Relaxed structures from a DFT study of a Ga dangling bond (backed by two Sb and one O) near the interface of Al2O3 on Ga-terminated GaSb(001)

They can include metastable forms and reference structures, such as a clean host or a free molecule. Learned potentials proposed many of the starting structures, and made any amorphous part.

A reaction's end (Al62Ga48H3O105Sb40, net moment 1 μB), relaxed in r2SCAN:
258
Lattice="12.2634 0 0 0 12.2634 0 -0.6517 0.1208 28.6474" pbc="T T T"
Ga 2.499 0.014 0.017
Ga 0.908 3.038 0.014
O 9.068 8.489 0.043
Ga 2.769 6.568 0.319
Ga 5.932 2.793 0.366
Ga 0.255 8.505 0.357
Ga 7.201 9.113 0.406
Ga 8.49 6.606 0.506
H 7.18 7.522 1.102
Sb 10.759 1.878 1.409
Sb 4.576 7.971 1.661
Sb 7.963 11.141 1.74
Sb 4.228 1.384 1.752
Sb 7.435 4.481 1.82
Sb 1.352 10.573 1.763
Sb 1.637 4.729 1.871
Sb 10.683 7.38 1.918
Ga 11.963 12.241 3.071
Ga 9.178 3.076 3.244
Ga 5.817 6.168 3.209
Ga 9.161 9.234 3.241
Ga 6.016 12.177 3.195
Ga 3.002 9.201 3.344
Ga 3.012 3.049 3.392
Ga -0.065 5.991 3.487
Sb 1.305 1.495 4.714
Sb 7.555 1.517 4.715
Sb 7.526 7.651 4.708
Sb 10.618 10.751 4.821
Sb 10.605 4.519 4.941
Sb 4.496 4.619 4.884
Sb 1.48 7.65 4.861
Sb 4.507 10.74 4.853
Ga 6.074 3.051 6.288
Ga 9.03 6.161 6.315
Ga 6.031 9.143 6.343
Ga -0.076 9.222 6.303
Ga 2.903 12.274 6.283
Ga 9.041 12.263 6.315
Ga -0.131 2.965 6.419
Ga 2.949 6.11 6.418
Sb 4.478 1.548 7.79
Sb 10.636 7.687 7.8
Sb 10.564 1.469 7.933
Sb 1.405 4.565 7.912
Sb 7.538 4.579 7.851
Sb 4.484 7.629 7.932
Sb 1.412 10.735 7.862
Sb 7.547 10.721 7.872
Ga 2.98 3.027 9.392
Ga 9.021 3.055 9.41
Ga 5.98 6.02 9.421
Ga -0.15 6.148 9.38
Ga 2.87 9.149 9.396
Ga 9.143 9.204 9.355
Ga -0.126 12.215 9.428
Ga 5.983 12.284 9.353
Sb 7.625 7.583 10.777
Sb 4.408 10.749 10.818
Sb 1.421 1.519 10.912
Sb 10.556 4.63 10.889
Sb 7.471 1.56 10.981
Sb 4.475 4.484 11.028
Sb 1.34 7.641 11.013
Sb 10.633 10.692 11
Ga 6.044 9.162 12.087
Ga -0.145 3.107 12.34
Ga 2.93 12.238 12.446
Ga 9.069 12.293 12.421
Ga 2.872 6.017 12.469
Ga 9.047 6.128 12.471
Ga -0.181 9.154 12.637
Ga 5.939 2.963 12.71
Sb 4.676 7.571 13.624
Sb 7.42 10.672 13.708
Sb 10.63 1.595 13.92
Sb 1.281 4.511 14.06
Sb 7.614 4.617 14.112
Sb 1.425 10.761 14.074
Sb 4.314 1.338 14.246
Sb 10.391 7.679 14.201
Ga 3.399 9.272 15.083
Ga 2.128 2.319 15.446
Ga 5.681 11.619 15.417
Ga -0.037 0.244 15.511
Ga 11.775 5.884 15.538
Ga 6.277 6.443 15.528
Ga 8.421 9.035 15.476
Ga 9.449 3.315 15.566
O 2.375 7.846 16.036
O 4.801 10.062 16.138
O 6.91 8.138 16.265
O 5.956 2.892 16.354
O 10.699 4.573 16.375
O 4.561 5.658 16.375
O 11.887 9.4 16.418
O 1.092 1.253 16.59
O 6.935 12.302 16.668
Al 0.853 8.29 16.842
O 2.647 3.537 16.874
O 8.987 10.219 16.93
O 8.761 2.282 16.964
Al 3.407 6.779 17.035
Al 7.06 1.769 17.091
Al 5.543 4.35 17.144
O 11.235 12.127 17.097
O 0.308 6.644 17.202
Al 10.739 10.439 17.184
O 6.854 5.489 17.343
Al 5.759 8.943 17.412
H 3.363 3.285 17.479
H 1.873 3.79 17.501
O 11.268 2.438 17.858
Al 11.393 4.145 17.943
O 4.224 8.139 17.874
Al 7.832 11.203 17.937
Al 0.114 0.958 18.334
O 6.207 10.461 18.293
O 1.546 8.902 18.383
Al 9.753 1.657 18.456
O 0.883 4.219 18.502
O 2.711 6.096 18.549
O 4.573 3.797 18.617
Al 7.522 6.445 18.63
O 9.13 6.972 18.553
O 8.558 0.304 18.751
O 6.495 1.872 18.766
O 1.105 11.685 18.795
O 4.107 0.51 18.905
Al 0.776 6.044 18.886
O 6.532 7.916 18.914
O 11.076 10.105 18.896
O 11.214 5.415 19.145
Al 3.163 8.78 19.104
Al 0.543 10.115 19.192
Al 4.856 2.091 19.266
O 1.564 1.695 19.376
Al 5.15 11.326 19.455
Al 2.5 0.121 19.639
Al 3.695 5.016 19.582
O 3.533 10.438 19.555
O 8.905 2.673 19.694
O 8.277 10.081 19.728
O 11.036 1.024 19.754
Al 10.211 6.662 19.822
Al 1.147 3.254 20.007
Al 7.655 1.267 20.108
O 7.46 5.429 20.142
Al 6.936 9.02 20.197
Al 9.925 9.888 20.171
O 0.768 6.995 20.339
O 6.206 0.103 20.596
O 2.588 4.132 20.622
O 4.76 5.902 20.676
O 10.188 8.253 20.658
O 5.598 10.029 20.827
O 4.253 2.224 20.917
Al 8.094 3.884 20.945
O 3.311 8.272 20.852
O 0.805 9.734 20.853
Al 10.327 1.818 21.236
O 6.918 2.607 21.226
O -0.083 3.526 21.206
O 2.75 11.776 21.391
O 8.868 0.712 21.458
Al 6.478 6.129 21.557
O 10.415 6.084 21.616
Al 3.543 10.094 21.586
O 7.122 7.907 21.679
Al 1.346 8.016 21.653
O 10.497 10.62 21.738
O 9.574 3.46 21.868
Al 3.85 6.868 21.87
Al 10.946 4.491 22.014
Al 5.562 1.999 22.059
Al 3.053 3.132 22.08
Al 6.191 11.338 22.086
O 1.788 1.858 22.213
Al 10.55 7.707 22.27
Al -0.088 10.216 22.285
O 7.309 4.866 22.489
Al 9.204 11.632 22.479
O 7.766 10.541 22.563
O 11.384 1.572 22.712
O 2.307 6.638 22.662
O -0.179 8.423 22.732
Al 2.034 0.261 22.807
O 2.287 9.33 22.807
O 4.723 10.67 22.939
O 5.187 6.556 22.989
O 6.188 0.699 23.096
Al 0.454 2.838 23.096
Al 7.686 8.828 23.146
O 4.508 2.929 23.223
O 1.964 3.969 23.277
O 0.545 11.576 23.274
O 9.29 8.033 23.481
O 11.62 4.268 23.596
O 9.888 12.131 23.98
O 3.315 0.507 24.073
Al 7.828 4.422 24.072
Al 2.088 5.523 24.093
Al 11.615 0.474 24.169
Al 1.961 9.136 24.516
Al 4.244 11.296 24.484
Al 6.965 1.288 24.607
O 8.08 2.723 24.616
O 9.196 5.351 24.617
Al 5.094 5.893 24.617
Al 4.006 2.067 24.67
O 6.915 9.031 24.697
O 0.527 1.809 24.765
Al 9.494 7.026 24.981
O 3.579 5.141 25.056
O 6.463 4.913 25.151
Al 11.351 4.981 25.194
O 2.97 10.37 25.207
O 7.639 12.084 25.175
O 0.818 5.62 25.296
O 2.337 7.587 25.279
O 0.415 9.141 25.406
O 5.467 1.626 25.548
O 11.091 6.8 25.575
Al 9.419 12.003 25.741
O 5.151 7.233 25.752
Al 7.008 10.477 25.845
O 5.367 11.321 25.845
O 11.304 11.822 25.818
O 3.001 2.655 25.929
Al 0.533 7.316 26.026
Al 9.187 2.949 26.149
O 10.744 3.705 26.227
O 8.621 7.838 26.197
Al 1.288 2.335 26.287
Al 6.772 7.804 26.319
Al -0.134 10.444 26.507
O 8.753 10.533 26.504
Al 3.592 7.503 26.564
O 9.193 1.259 26.712
Al 3.176 4.381 26.747
Al 5.164 0.496 26.957
Al 6.568 4.653 26.972
Al 2.998 10.507 26.99
O 1.402 3.872 27.246
O 6.416 9.307 27.173
O 7.892 3.491 27.265
Al 9.285 9.093 27.296
O 1.325 10.967 27.328
O 4.928 4.006 27.434
O 6.967 6.324 27.45
O 3.111 6.056 27.488
O 3.475 8.948 27.469
O 11.005 9.458 27.509
O 3.609 12.114 27.542
O 0.836 1.486 27.808
O 0.699 7.485 27.86
O 6.228 1.314 28.126
Ga 8.111 1.637 28.294

A reaction's end (Al62Ga48H3O105Sb40, net moment 1 μB), relaxed in r2SCAN:
258
Lattice="12.2634 0 0 0 12.2634 0 -0.6517 0.1208 28.6474" pbc="T T T"
Ga 0.906 3.016 0.013
O 9.069 8.475 0.034
Ga 2.507 12.26 0
Ga 2.764 6.551 0.342
Ga 5.938 2.774 0.363
Ga 0.251 8.505 0.371
Ga 7.209 9.107 0.399
Ga 8.49 6.599 0.506
H 7.18 7.521 1.1
Sb 10.752 1.876 1.399
Sb 4.221 1.385 1.741
Sb 4.576 7.974 1.657
Sb 7.959 11.139 1.736
Sb 7.433 4.479 1.817
Sb 1.357 10.577 1.755
Sb 1.617 4.714 1.873
Sb 10.675 7.386 1.923
Ga 11.966 12.249 3.054
Ga 9.187 3.091 3.234
Ga 5.82 6.178 3.2
Ga 9.163 9.246 3.242
Ga 6.013 12.198 3.179
Ga 3.012 9.215 3.334
Ga 3.02 3.055 3.387
Ga -0.064 6.007 3.485
Sb 1.302 1.507 4.699
Sb 7.553 1.541 4.697
Sb 7.523 7.668 4.698
Sb 1.481 7.673 4.845
Sb 4.502 10.773 4.836
Sb 10.623 10.77 4.809
Sb 10.602 4.541 4.933
Sb 4.5 4.635 4.872
Ga 2.897 0.035 6.28
Ga 9.043 0.03 6.288
Ga 6.088 3.085 6.278
Ga 9.041 6.194 6.306
Ga -0.07 9.245 6.292
Ga 6.048 9.202 6.314
Ga -0.118 2.998 6.4
Ga 2.954 6.137 6.393
Sb 4.481 1.582 7.762
Sb 7.547 4.626 7.841
Sb 10.643 7.721 7.792
Sb 10.559 1.512 7.895
Sb 1.409 4.606 7.891
Sb 4.48 7.697 7.866
Sb 1.389 10.773 7.86
Sb 7.57 10.757 7.859
Ga 6 0.072 9.317
Ga 2.99 3.068 9.358
Ga 9.067 3.117 9.389
Ga -0.139 6.188 9.373
Ga 6.014 6.154 9.358
Ga 2.884 9.2 9.363
Ga 9.17 9.249 9.355
Ga -0.166 12.264 9.424
Sb 7.648 7.662 10.788
Sb 4.44 10.78 10.759
Sb 1.395 1.582 10.865
Sb 7.512 1.611 10.922
Sb 4.474 4.632 10.894
Sb 10.584 4.676 10.899
Sb 1.34 7.718 10.978
Sb 10.609 10.75 11.034
Ga 6.053 9.232 12.108
Ga 2.936 12.264 12.33
Ga -0.123 3.157 12.378
Ga 2.911 6.137 12.418
Ga 9.013 0.066 12.481
Ga 6.086 3.233 12.493
Ga 9.076 6.192 12.479
Ga -0.115 9.263 12.658
Sb 4.768 7.559 13.603
Sb 4.337 1.705 13.737
Sb 7.274 10.801 13.796
Sb 10.654 1.598 13.926
Sb 1.32 4.674 14.005
Sb 7.678 4.675 14.136
Sb 1.544 10.836 14.087
Sb 10.415 7.765 14.183
Ga 3.472 9.236 15.053
Ga 2.47 2.639 15.313
Ga 0.142 0.413 15.5
Ga 11.796 5.957 15.548
Ga 8.424 9.115 15.476
Ga 9.493 3.312 15.578
Ga 6.295 6.373 15.645
Ga 5.607 11.588 15.732
H 4.358 0.234 15.863
O 2.424 7.91 16.044
O 1.306 1.581 16.226
O 4.458 5.722 16.22
O 4.869 9.877 16.166
O 5.996 2.883 16.283
O 10.834 4.524 16.323
O 6.999 8.106 16.282
O -0.295 9.457 16.385
O 7.064 12.322 16.683
O 3.363 3.385 16.762
Al 0.913 8.345 16.849
O 9.092 10.289 16.908
O 8.787 2.34 17.015
Al 5.134 4.197 17.024
Al 3.426 6.825 17.05
Al 7.069 1.809 17.097
O 11.464 12.195 17.11
O 0.357 6.697 17.179
Al 10.851 10.527 17.151
O 6.583 5.422 17.342
H 2.66 3.639 17.383
Al 5.828 8.883 17.456
Al 11.549 4.109 17.888
O 11.299 2.412 17.969
O 4.279 8.109 17.959
Al 7.898 11.21 17.961
O 6.234 10.484 18.253
O 1.609 8.921 18.403
Al 9.715 1.722 18.518
O 1.002 4.23 18.458
O 9.057 6.714 18.473
Al 0.019 0.922 18.587
O 2.755 6.125 18.563
Al 7.417 6.29 18.606
O 8.581 0.321 18.802
O 6.462 1.816 18.768
O 4.666 3.849 18.773
O 4.092 0.458 18.929
Al 0.828 6.035 18.854
O 6.603 7.88 18.906
O 11.149 10.148 18.869
O 1.138 11.716 18.882
O 11.29 5.404 19.062
Al 4.801 2.101 19.218
Al 3.207 8.73 19.178
Al 0.608 10.121 19.216
O 1.501 1.725 19.432
Al 5.173 11.282 19.491
Al 3.725 5.038 19.627
Al 2.5 0.225 19.721
Al 10.181 6.562 19.726
O 8.359 10.058 19.654
O 3.581 10.374 19.703
O 8.862 2.671 19.768
O 10.97 0.99 19.859
Al 1.163 3.336 19.995
Al 7.615 1.258 20.135
Al 9.998 9.864 20.132
O 7.378 5.361 20.16
Al 7.058 8.961 20.185
O 0.808 6.943 20.334
O 10.185 8.187 20.534
O 6.126 0.138 20.678
O 2.602 4.161 20.671
O 4.749 5.962 20.729
O 5.795 10.009 20.775
O 4.167 2.134 20.889
O 0.813 9.693 20.867
Al 8.027 3.859 21.006
O 3.257 8.267 20.952
O -0.089 3.541 21.204
Al 10.247 1.801 21.32
O 6.873 2.559 21.284
O 2.632 11.791 21.43
O 8.819 0.67 21.512
O 10.353 6.028 21.533
Al 6.457 6.115 21.57
Al 3.32 10.105 21.612
Al 1.311 7.939 21.674
O 7.172 7.855 21.678
O 10.512 10.546 21.741
O 9.529 3.441 21.935
Al 3.845 6.877 21.944
Al 5.504 1.812 21.99
Al 10.917 4.468 22.011
Al 3.048 3.101 22.083
Al 6.182 11.239 22.076
O 1.752 1.856 22.236
Al 10.498 7.656 22.177
Al -0.054 10.145 22.334
O 7.29 4.86 22.516
Al 9.212 11.565 22.484
O 7.777 10.488 22.588
O 2.297 6.635 22.728
O -0.235 8.334 22.695
O 11.346 1.586 22.758
Al 1.965 0.275 22.866
O 2.123 9.351 22.859
O 4.636 10.598 22.857
O 5.195 6.57 23.042
O 6.122 0.581 23.142
Al 0.441 2.845 23.098
O 4.503 2.838 23.187
Al 7.688 8.777 23.151
O 1.968 3.945 23.306
O 0.496 11.563 23.309
O 9.293 7.981 23.454
O 11.617 4.287 23.592
O 9.883 12.078 23.989
O 3.288 0.473 24.09
Al 7.826 4.394 24.082
Al 2.078 5.489 24.124
Al 11.591 0.463 24.192
Al 4.246 11.264 24.431
Al 6.943 1.26 24.589
O 8.071 2.694 24.624
O 9.201 5.321 24.631
Al 5.096 5.877 24.649
Al 1.936 9.115 24.573
Al 3.998 2.039 24.66
O 6.905 9.001 24.697
O 0.529 1.788 24.772
Al 9.502 7.003 24.969
O 3.578 5.125 25.08
O 6.468 4.896 25.171
Al 11.339 4.963 25.204
O 2.993 10.335 25.205
O 7.634 12.083 25.209
O 0.811 5.594 25.329
O 2.319 7.576 25.335
O 0.381 9.122 25.423
O 5.46 1.618 25.548
O 11.081 6.775 25.611
O 5.145 7.212 25.789
Al 7.005 10.46 25.836
O 5.358 11.297 25.81
O 11.292 11.824 25.849
Al 9.41 11.985 25.752
O 3.006 2.637 25.933
Al 9.186 2.924 26.145
Al 0.52 7.288 26.057
O 10.748 3.671 26.227
O 8.623 7.821 26.182
Al 1.294 2.318 26.287
Al 6.774 7.79 26.319
Al -0.141 10.442 26.52
O 8.752 10.504 26.493
Al 3.59 7.487 26.6
O 9.198 1.242 26.729
Al 3.182 4.36 26.762
Al 5.172 0.475 26.934
Al 6.577 4.639 26.983
Al 3.021 10.496 26.983
O 6.415 9.299 27.171
O 7.899 3.473 27.275
O 1.411 3.847 27.262
Al 9.29 9.069 27.285
O 1.34 10.956 27.311
O 4.936 3.993 27.445
O 3.11 6.034 27.518
O 6.979 6.311 27.456
O 3.48 8.941 27.494
O 11.002 9.455 27.526
O 3.625 12.098 27.546
O 0.833 1.467 27.808
O 0.691 7.471 27.89
O 6.229 1.294 28.12
Ga 8.106 1.636 28.287

A reaction's end (Al62Ga48H3O105Sb40, net moment 1 μB), relaxed in HSE06:
258
Lattice="12.2634 0 0 0 12.2634 0 -0.6517 0.1208 28.6474" pbc="T T T"
Ga 0.932 3.005 0.029
O 9.072 8.47 0.026
Ga 2.51 12.252 0
Ga 2.759 6.55 0.331
Ga 5.932 2.768 0.36
Ga 0.238 8.504 0.363
Ga 7.231 9.114 0.4
Ga 8.484 6.596 0.506
H 7.176 7.523 1.12
Sb 10.749 1.864 1.401
Sb 4.574 7.963 1.655
Sb 4.225 1.369 1.751
Sb 7.437 4.468 1.812
Sb 1.36 10.566 1.754
Sb 7.968 11.134 1.761
Sb 1.625 4.712 1.881
Sb 10.667 7.382 1.925
Ga 11.961 12.232 3.055
Ga 9.186 3.074 3.237
Ga 5.816 6.163 3.197
Ga 6.012 12.169 3.2
Ga 3.009 9.196 3.339
Ga 9.156 9.231 3.26
Ga 3.025 3.047 3.396
Ga -0.077 5.993 3.49
Sb 1.302 1.498 4.701
Sb 7.562 1.517 4.706
Sb 7.519 7.646 4.708
Sb 10.627 10.755 4.82
Sb 10.599 4.52 4.943
Sb 4.51 4.618 4.885
Sb 1.481 7.651 4.851
Sb 4.504 10.741 4.854
Ga 2.917 0.038 6.275
Ga 6.1 3.058 6.288
Ga 9.035 6.173 6.318
Ga -0.061 9.231 6.3
Ga 6.042 9.158 6.345
Ga 9.054 12.278 6.312
Ga -0.116 2.981 6.417
Ga 2.956 6.117 6.406
Sb 4.496 1.568 7.787
Sb 10.644 7.703 7.793
Sb 1.423 10.768 7.842
Sb 10.574 1.49 7.929
Sb 1.417 4.585 7.911
Sb 7.558 4.587 7.858
Sb 4.489 7.64 7.916
Sb 7.562 10.738 7.869
Ga 6.009 0.049 9.352
Ga 3.011 3.061 9.39
Ga 9.072 3.095 9.43
Ga 5.999 6.045 9.413
Ga -0.138 6.175 9.379
Ga 2.903 9.207 9.365
Ga 9.166 9.23 9.352
Ga -0.099 12.254 9.426
Sb 7.652 7.599 10.76
Sb 4.444 10.767 10.811
Sb 1.445 1.564 10.905
Sb 10.617 4.646 10.925
Sb 7.502 1.592 10.976
Sb 4.472 4.552 11.022
Sb 1.34 7.738 10.954
Sb 10.652 10.738 10.989
Ga 6.088 9.182 12.081
Ga 9.129 0.089 12.433
Ga -0.015 3.195 12.411
Ga 2.863 6.158 12.414
Ga 2.939 12.255 12.415
Ga 9.077 6.159 12.468
Ga -0.167 9.214 12.644
Ga 5.989 3.045 12.681
Sb 4.712 7.611 13.617
Sb 7.517 10.663 13.674
Sb 10.7 1.664 13.927
Sb 1.452 4.652 14.031
Sb 4.406 1.333 14.15
Sb 7.642 4.661 14.122
Sb 1.451 10.822 14.083
Sb 10.418 7.702 14.198
Ga 3.448 9.332 15.063
Ga 5.776 11.645 15.341
Ga 11.881 5.914 15.463
Ga 8.46 9.046 15.48
Ga -0.014 0.32 15.557
Ga 9.48 3.349 15.574
Ga 6.271 6.443 15.567
H 2.521 3.807 15.849
O 2.423 7.942 16.034
O 4.861 10.111 16.088
O 6.931 8.165 16.238
O 10.816 4.574 16.295
O 4.487 5.686 16.324
Ga 2.895 1.421 16.408
O 5.93 2.901 16.353
O -0.339 9.445 16.415
O 6.987 0.079 16.615
O 1.088 1.214 16.742
O 2.8 3.416 16.724
Al 0.895 8.345 16.84
O 9.011 10.237 16.921
O 8.752 2.344 16.975
Al 3.425 6.855 17.036
Al 7.051 1.802 17.098
Al 5.392 4.334 17.124
O 11.224 12.149 17.108
O 0.38 6.684 17.153
Al 10.762 10.46 17.192
O 6.725 5.501 17.328
H 2.088 3.68 17.369
Al 5.796 8.992 17.4
O 11.255 2.469 17.896
Al 11.494 4.162 17.871
O 4.258 8.203 17.885
Al 7.84 11.245 17.901
O 6.214 10.524 18.272
Al 0.073 0.965 18.399
O 1.587 8.933 18.395
Al 9.72 1.712 18.476
O 0.971 4.243 18.45
O 9.094 6.832 18.533
O 2.751 6.176 18.562
Al 7.465 6.393 18.629
O 8.528 0.341 18.747
O 4.581 3.839 18.665
O 6.433 1.827 18.763
Al 0.818 6.068 18.841
O 6.576 7.935 18.883
O 11.114 10.102 18.894
O 1.095 11.716 18.896
O 4.052 0.475 18.962
O 11.283 5.438 19.064
Al 4.787 2.112 19.223
Al 3.189 8.752 19.158
Al 0.574 10.121 19.217
O 1.524 1.742 19.422
Al 5.153 11.304 19.509
Al 3.693 5.039 19.591
Al 2.448 0.212 19.749
O 8.835 2.683 19.708
O 8.338 10.08 19.699
O 3.562 10.39 19.7
O 10.987 1.043 19.768
Al 10.22 6.613 19.77
Al 1.145 3.331 19.992
Al 7.617 1.278 20.113
O 7.386 5.393 20.143
Al 7.026 8.998 20.18
Al 9.969 9.873 20.168
O 0.787 6.971 20.324
O 2.587 4.168 20.646
O 10.185 8.213 20.599
O 6.107 0.166 20.684
O 4.739 5.939 20.698
O 5.761 10.039 20.788
O 4.191 2.202 20.884
O 3.265 8.268 20.924
O 0.808 9.7 20.868
Al 8.04 3.867 20.969
O -0.084 3.547 21.205
Al 10.284 1.801 21.259
O 6.884 2.576 21.265
O 2.626 11.79 21.444
O 8.844 0.679 21.458
O 10.39 6.046 21.558
Al 6.453 6.12 21.561
Al 3.338 10.108 21.611
O 7.144 7.876 21.673
Al 1.311 7.962 21.663
O 10.508 10.577 21.756
O 9.548 3.439 21.868
Al 3.833 6.864 21.908
Al 5.518 1.835 21.985
Al 10.921 4.468 22.009
Al 3.046 3.118 22.076
Al 6.176 11.268 22.085
O 1.767 1.86 22.237
Al 10.511 7.668 22.221
Al -0.064 10.162 22.324
O 7.298 4.865 22.495
Al 9.203 11.6 22.477
O 7.771 10.513 22.591
O 11.364 1.578 22.718
O 2.291 6.64 22.703
O -0.223 8.36 22.713
O 2.149 9.343 22.848
Al 1.96 0.279 22.877
O 4.638 10.62 22.867
O 5.177 6.551 23.013
O 6.137 0.61 23.137
Al 0.442 2.846 23.083
Al 7.682 8.794 23.143
O 4.494 2.833 23.187
O 1.961 3.962 23.285
O 0.493 11.564 23.309
O 9.279 7.985 23.463
O 11.605 4.272 23.589
O 9.858 12.135 23.982
O 3.277 0.469 24.101
Al 7.8 4.404 24.074
Al 2.07 5.504 24.111
Al 11.581 0.472 24.173
Al 4.231 11.26 24.442
Al 6.931 1.266 24.602
O 8.046 2.706 24.62
O 9.175 5.324 24.621
Al 5.082 5.887 24.634
Al 1.927 9.109 24.558
Al 3.989 2.032 24.656
O 6.903 9.008 24.691
O 0.518 1.791 24.762
Al 9.484 6.997 24.972
O 3.567 5.136 25.068
O 6.448 4.906 25.163
Al 11.334 4.96 25.195
O 2.978 10.328 25.202
O 7.619 12.089 25.22
O 0.799 5.599 25.311
O 2.308 7.567 25.315
O 0.381 9.116 25.424
O 5.442 1.607 25.553
O 11.07 6.768 25.594
Al 9.399 11.997 25.744
O 5.138 7.221 25.774
Al 7.002 10.459 25.831
O 5.35 11.291 25.81
O 11.278 11.812 25.821
O 2.993 2.646 25.914
Al 9.166 2.939 26.133
Al 0.508 7.287 26.051
O 10.723 3.683 26.214
O 8.611 7.822 26.18
Al 1.286 2.32 26.279
Al 6.765 7.794 26.32
Al -0.151 10.439 26.51
O 8.75 10.507 26.476
Al 3.577 7.482 26.583
O 9.186 1.256 26.718
Al 3.171 4.362 26.748
Al 5.165 0.462 26.937
Al 6.558 4.645 26.979
Al 3.002 10.484 26.979
O 6.418 9.303 27.171
O 7.881 3.478 27.267
O 1.401 3.844 27.253
Al 9.279 9.075 27.276
O 1.326 10.955 27.307
O 4.922 3.992 27.445
O 3.099 6.032 27.504
O 6.966 6.314 27.454
O 3.461 8.929 27.481
O 10.992 9.455 27.518
O 3.618 12.08 27.547
O 0.849 1.47 27.807
O 0.677 7.464 27.885
O 6.226 1.286 28.116
Ga 8.1 1.651 28.277
